DFT results

Formula; Case; Theory; Effective coordination number of Zn; Mean bond length at Zn sites [Å]; Effective coordination number of Y; Mean bond length at Y sites [Å]; Effective coordination number of O; Mean bond length at O sites [Å]
yttrium-doped wurtzite ZnO (12.5% of the cation sites) with 6.25% compensating cation vacancies; zero pressure, one Zn₃₉Y₆O₄₈ SQS; r2SCAN+rVV10; 3.9; 1.968; 4.5; 2.203; 3.6; 1.986